DFT results

DFT (PBE) predicts that SnGeSe4 (P-3m1) (remark: doubtful: the gap is so narrow that the bands may be crossed or inverted) has a calculated band gap of 0.1 eV.